Relaxed structures from a DFT study of an adatom of Pt on free-standing monolayer 1T-ZrS2

They can include metastable forms and reference structures, such as a clean host or a free molecule. Learned potentials proposed many of the starting structures, and made any amorphous part.

A slab (PtS72Zr36, charge +1, net moment 1 μB), relaxed in rev-vdW-DF2:
109
Lattice="21.9866 0 0 -10.9933 19.041 0 0 0 19" pbc="T T F"
S 9.159 1.054 7.743
S 10.995 4.23 7.742
S 9.15 7.411 7.749
S 12.828 7.404 7.742
S 14.66 10.582 7.743
S -1.829 13.75 7.749
S 1.8 1.035 7.82
S 16.525 1.046 7.818
S 5.48 1.056 7.771
S 12.841 1.055 7.762
S 20.154 1.058 7.84
S -0.028 4.213 7.824
S 3.656 4.228 7.775
S 7.316 4.233 7.754
S 14.661 4.23 7.76
S 18.349 4.207 7.818
S -1.829 7.387 7.789
S 1.822 7.39 7.785
S 5.482 7.402 7.766
S 16.5 7.393 7.762
S -3.657 10.573 7.752
S 0 10.572 7.761
S 3.662 10.58 7.764
S 7.324 10.592 7.766
S 10.986 10.589 7.754
S -5.497 13.757 7.752
S 1.838 13.755 7.761
S 5.505 13.768 7.785
S 9.16 13.76 7.774
S 12.819 13.767 7.772
S -7.341 16.932 7.788
S -3.669 16.923 7.752
S 0.008 16.922 7.752
S 3.681 16.932 7.789
S 7.331 16.959 7.824
S 10.997 16.964 7.82
Zr 3.678 -0.001 9.25
Zr 14.64 0 9.243
Zr 1.859 3.184 9.204
Zr 5.509 3.166 9.234
Zr 9.159 3.177 9.187
Zr 12.808 3.172 9.218
Zr 16.453 3.195 9.203
Zr 7.332 6.347 9.21
Zr 10.99 6.349 9.19
Zr -3.673 6.363 9.243
Zr 3.668 6.358 9.245
Zr 14.65 6.363 9.218
Zr -5.498 9.528 9.194
Zr -1.834 9.524 9.215
Zr 1.829 9.526 9.214
Zr 5.499 9.519 9.212
Zr 9.163 9.518 9.211
Zr 12.822 9.521 9.187
Zr -7.323 12.693 9.2
Zr -3.663 12.696 9.2
Zr -0.003 12.696 9.207
Zr 3.658 12.694 9.214
Zr 7.32 12.685 9.245
Zr 11.006 12.687 9.234
Zr 9.165 15.839 9.203
Zr -9.153 15.856 9.25
Zr -5.495 15.866 9.212
Zr -1.833 15.865 9.2
Zr 1.828 15.868 9.216
Zr -3.66 19.036 9.2
Zr -0.007 19.038 9.194
Zr -1.835 3.19 9.298
Zr 0.004 6.358 9.258
Zr 5.489 15.859 9.258
Zr -10.983 19.035 9.319
Zr 7.313 19.035 9.298
S 9.164 5.287 10.649
S 10.996 8.461 10.649
S 3.687 2.122 10.684
S 7.345 2.111 10.659
S 10.982 2.114 10.653
S 14.63 2.125 10.676
S -1.843 5.299 10.723
S 1.841 5.288 10.692
S 5.504 5.291 10.673
S 12.813 5.296 10.654
S 16.468 5.309 10.676
S -3.673 8.476 10.673
S -0.002 8.476 10.684
S 3.663 8.472 10.676
S 7.328 8.463 10.662
S 14.654 8.474 10.653
S -5.495 11.635 10.653
S -1.835 11.64 10.66
S 1.828 11.639 10.666
S 5.488 11.633 10.676
S 9.163 11.629 10.673
S 12.838 11.625 10.659
S -7.316 14.798 10.675
S -3.659 14.806 10.657
S -0.005 14.809 10.66
S 3.652 14.805 10.684
S 7.335 14.803 10.692
S 10.999 14.788 10.684
S -9.148 17.976 10.73
S -5.48 17.978 10.675
S -1.83 17.982 10.653
S 1.816 17.984 10.673
S 5.483 17.987 10.723
S 0.141 2.181 10.827
S 9.174 17.829 10.826
S 18.149 2.216 10.86
Pt 20.116 1.08 11.258

A slab (PtS72Zr36), relaxed in rev-vdW-DF2:
109
Lattice="21.9866 0 0 -10.9933 19.041 0 0 0 19" pbc="T T F"
S 9.151 1.046 7.722
S 12.837 1.046 7.721
S 7.313 4.228 7.723
S 10.994 4.232 7.702
S 14.675 4.229 7.722
S 5.482 7.413 7.742
S 9.156 7.42 7.722
S 12.832 7.42 7.722
S 16.507 7.414 7.742
S 0.001 16.908 7.74
S 5.473 1.044 7.771
S 16.516 1.044 7.769
S 0.001 4.217 7.807
S 3.641 4.221 7.773
S 18.348 4.221 7.772
S -1.823 7.403 7.767
S 1.825 7.403 7.767
S -3.661 10.586 7.766
S 0.001 10.578 7.763
S 3.662 10.585 7.765
S 7.326 10.605 7.77
S 10.994 10.607 7.768
S 14.662 10.605 7.771
S -1.837 13.746 7.765
S 1.838 13.746 7.764
S -5.509 13.76 7.806
S 5.511 13.76 7.804
S 9.163 13.797 7.849
S 12.826 13.798 7.85
S -3.685 16.91 7.771
S 3.687 16.909 7.769
S 7.369 16.904 7.849
S 1.794 1.035 7.852
S 20.195 1.035 7.851
S -7.368 16.904 7.851
S 10.995 16.926 7.885
Zr 3.667 0.001 9.242
Zr 7.331 -0.002 9.207
Zr 10.994 0.003 9.166
Zr 14.658 -0.002 9.204
Zr 18.323 0.001 9.241
Zr 5.496 3.176 9.208
Zr 9.162 3.174 9.156
Zr 12.826 3.174 9.155
Zr 16.492 3.175 9.206
Zr -3.665 6.349 9.209
Zr 0.001 6.346 9.231
Zr 3.666 6.349 9.21
Zr 7.332 6.346 9.167
Zr 10.994 6.347 9.155
Zr 14.657 6.346 9.167
Zr -5.495 9.519 9.208
Zr -1.83 9.521 9.217
Zr 1.832 9.521 9.217
Zr 5.497 9.518 9.208
Zr 9.16 9.521 9.205
Zr 12.828 9.521 9.205
Zr -3.664 12.694 9.228
Zr 0.001 12.693 9.216
Zr 3.666 12.695 9.226
Zr 10.994 12.694 9.24
Zr -1.829 15.868 9.208
Zr 1.831 15.868 9.207
Zr 1.84 3.178 9.268
Zr 20.148 3.178 9.267
Zr 7.329 12.686 9.266
Zr 14.659 12.685 9.266
Zr -5.488 15.871 9.267
Zr 5.49 15.872 9.265
Zr 0.001 0.007 9.373
Zr -9.155 15.864 9.372
Zr 9.157 15.865 9.369
S 7.348 2.126 10.638
S 10.995 2.122 10.611
S 14.641 2.126 10.636
S 5.513 5.299 10.646
S 9.168 5.287 10.612
S 12.821 5.286 10.611
S 16.476 5.299 10.644
S 7.329 8.446 10.644
S 10.994 8.442 10.637
S 14.659 8.445 10.644
S -1.815 17.991 10.644
S 1.818 17.991 10.643
S 3.697 2.146 10.693
S 18.291 2.146 10.691
S -1.84 5.31 10.689
S 1.842 5.31 10.69
S -3.666 8.462 10.665
S 0.001 8.47 10.674
S 3.668 8.463 10.665
S -5.482 11.619 10.688
S -1.826 11.634 10.673
S 1.828 11.634 10.672
S 5.484 11.619 10.687
S 9.151 11.594 10.69
S 12.837 11.594 10.691
S -3.641 14.807 10.688
S 0.001 14.813 10.663
S 3.644 14.807 10.686
S -5.454 17.995 10.692
S 5.455 17.995 10.69
S 0.001 2.148 10.757
S -7.3 14.793 10.756
S 7.302 14.794 10.754
S 10.994 14.629 10.859
S -9.004 18.073 10.861
S 9.005 18.074 10.86
Pt 10.993 16.925 11.298

A slab (PtS72Zr36, charge -1, net moment 1 μB), relaxed in rev-vdW-DF2:
109
Lattice="21.9866 0 0 -10.9933 19.041 0 0 0 19" pbc="T T F"
S 7.321 4.219 7.74
S 11.003 4.219 7.739
S 5.482 7.403 7.74
S 9.162 7.405 7.713
S 12.842 7.403 7.74
S 7.323 10.593 7.74
S 11.001 10.593 7.74
S 5.478 1.041 7.783
S 9.162 1.041 7.761
S 12.846 1.041 7.782
S 3.639 4.216 7.787
S 14.685 4.216 7.787
S -1.831 7.39 7.825
S 1.808 7.396 7.783
S 16.516 7.396 7.783
S -3.657 10.577 7.784
S -0.006 10.577 7.784
S 3.65 10.587 7.761
S 14.674 10.587 7.761
S -5.494 13.758 7.784
S -1.831 13.752 7.777
S 1.831 13.758 7.784
S 5.493 13.777 7.783
S 9.162 13.782 7.788
S 12.831 13.777 7.783
S -7.34 16.932 7.824
S -3.668 16.92 7.784
S 0.005 16.92 7.784
S 3.678 16.932 7.824
S 1.796 1.039 7.87
S 16.527 1.038 7.869
S 20.155 1.058 7.898
S -0.034 4.209 7.87
S 18.358 4.209 7.869
S 7.332 16.967 7.87
S 10.992 16.967 7.87
Zr 7.331 0.004 9.232
Zr 10.994 0.004 9.232
Zr 5.495 3.174 9.223
Zr 9.162 3.177 9.187
Zr 12.83 3.174 9.222
Zr 3.664 6.344 9.223
Zr 7.329 6.347 9.173
Zr 10.995 6.347 9.173
Zr 14.66 6.344 9.222
Zr -1.831 9.52 9.246
Zr 1.837 9.519 9.232
Zr 5.5 9.519 9.188
Zr 9.162 9.521 9.173
Zr 12.824 9.519 9.187
Zr 16.487 9.519 9.232
Zr -3.664 12.693 9.234
Zr 0.002 12.693 9.234
Zr 3.669 12.691 9.232
Zr 7.332 12.696 9.223
Zr 10.992 12.696 9.223
Zr 14.655 12.691 9.232
Zr -5.497 15.868 9.246
Zr -1.831 15.868 9.234
Zr 1.834 15.868 9.246
Zr 3.672 0.005 9.286
Zr 14.652 0.005 9.286
Zr 1.829 3.171 9.274
Zr 16.495 3.171 9.274
Zr 0.008 6.351 9.287
Zr 18.316 6.35 9.286
Zr 5.498 15.859 9.286
Zr 9.162 15.872 9.275
Zr 12.826 15.859 9.286
Zr -1.831 3.183 9.388
Zr -10.983 19.035 9.389
Zr 7.321 19.036 9.388
S 9.162 5.296 10.632
S 7.336 8.459 10.632
S 10.988 8.459 10.632
S 3.71 2.125 10.715
S 7.346 2.125 10.666
S 10.978 2.125 10.666
S 14.614 2.125 10.714
S 1.863 5.322 10.715
S 5.516 5.299 10.665
S 12.808 5.3 10.664
S 16.46 5.323 10.714
S -3.671 8.484 10.709
S 0.008 8.484 10.709
S 3.682 8.472 10.666
S 14.642 8.472 10.666
S -5.497 11.635 10.69
S -1.831 11.642 10.692
S 1.834 11.635 10.69
S 5.498 11.617 10.667
S 9.162 11.615 10.665
S 12.826 11.617 10.667
S -7.313 14.793 10.709
S -3.658 14.806 10.692
S -0.005 14.806 10.692
S 3.65 14.793 10.709
S 7.316 14.766 10.715
S 11.009 14.766 10.715
S -5.474 17.978 10.709
S -1.831 17.985 10.69
S 1.811 17.979 10.709
S -1.832 5.324 10.785
S -9.13 17.966 10.784
S 5.467 17.966 10.784
S 0.165 2.21 10.892
S 18.158 2.211 10.892
S 9.162 17.794 10.893
Pt 20.155 1.058 11.287

A slab (PtS72Zr36, charge -2), relaxed in rev-vdW-DF2:
109
Lattice="21.9866 0 0 -10.9933 19.041 0 0 0 19" pbc="T T F"
S 9.162 7.404 7.721
S 5.478 1.041 7.791
S 9.162 1.042 7.777
S 12.846 1.041 7.791
S 3.637 4.214 7.803
S 7.321 4.218 7.755
S 11.002 4.218 7.755
S 14.688 4.214 7.803
S -1.831 7.39 7.839
S 1.809 7.396 7.791
S 5.483 7.403 7.755
S 12.841 7.403 7.755
S 16.515 7.396 7.791
S -3.658 10.577 7.798
S -0.005 10.576 7.798
S 3.652 10.586 7.776
S 7.323 10.591 7.755
S 11.001 10.591 7.755
S 14.672 10.586 7.776
S -5.495 13.757 7.798
S -1.832 13.752 7.787
S 1.831 13.757 7.798
S 5.493 13.776 7.791
S 9.162 13.784 7.803
S 12.831 13.777 7.791
S -7.341 16.932 7.839
S -3.668 16.921 7.799
S 0.005 16.921 7.798
S 3.677 16.932 7.839
S 1.798 1.04 7.885
S 16.526 1.04 7.885
S 20.156 1.057 7.912
S -0.032 4.208 7.886
S 18.356 4.209 7.885
S 7.333 16.964 7.885
S 10.992 16.964 7.885
Zr 7.328 0.007 9.25
Zr 10.995 0.007 9.249
Zr 5.491 3.175 9.239
Zr 9.162 3.177 9.203
Zr 12.834 3.174 9.239
Zr 3.663 6.34 9.239
Zr 7.328 6.346 9.19
Zr 10.996 6.345 9.19
Zr 14.661 6.34 9.239
Zr 1.838 9.515 9.249
Zr 5.501 9.518 9.203
Zr 9.162 9.522 9.19
Zr 12.823 9.518 9.203
Zr 16.485 9.515 9.249
Zr 0.003 12.692 9.25
Zr 3.672 12.691 9.249
Zr 7.334 12.698 9.239
Zr 10.989 12.698 9.238
Zr 14.652 12.691 9.249
Zr 3.67 0.006 9.303
Zr 14.654 0.006 9.303
Zr 1.824 3.167 9.299
Zr 16.501 3.167 9.299
Zr 0.008 6.348 9.303
Zr 18.315 6.348 9.303
Zr -1.832 9.518 9.259
Zr -3.666 12.692 9.25
Zr -5.498 15.868 9.26
Zr -1.832 15.87 9.25
Zr 1.835 15.868 9.26
Zr 5.5 15.86 9.303
Zr 9.162 15.877 9.299
Zr 12.824 15.86 9.303
Zr -1.832 3.186 9.407
Zr -10.98 19.033 9.406
Zr 7.318 19.033 9.407
S 3.71 2.122 10.736
S 7.346 2.126 10.685
S 10.978 2.125 10.685
S 14.614 2.122 10.735
S 1.861 5.324 10.735
S 5.515 5.299 10.69
S 9.162 5.295 10.65
S 12.809 5.299 10.69
S 16.463 5.324 10.735
S -3.669 8.485 10.725
S 0.006 8.485 10.725
S 3.682 8.472 10.685
S 7.335 8.459 10.65
S 10.989 8.459 10.65
S 14.642 8.471 10.685
S -5.497 11.635 10.712
S -1.831 11.641 10.709
S 1.834 11.635 10.712
S 5.498 11.616 10.685
S 9.162 11.615 10.69
S 12.826 11.616 10.685
S -7.312 14.793 10.726
S -3.659 14.806 10.709
S -0.004 14.806 10.709
S 3.648 14.793 10.726
S 7.313 14.767 10.735
S 11.01 14.767 10.735
S -5.474 17.976 10.726
S -1.831 17.984 10.712
S 1.811 17.976 10.726
S -1.831 5.327 10.812
S -9.128 17.964 10.812
S 5.465 17.964 10.811
S 0.171 2.214 10.923
S 18.152 2.214 10.924
S 9.162 17.786 10.922
Pt 20.155 1.057 11.279
